| Formula | Symmetry | Theory | Result |
|---|---|---|---|
| Be8Ti9Si4Te3 | P-62m | DFT (r2SCAN) | E_form -0.5 eV per atom |
| Be2Y2O5 | Cc | DFT (r2SCAN) | modulus of rigidity 87 GPa; modulus of elasticity in tension 222 GPa |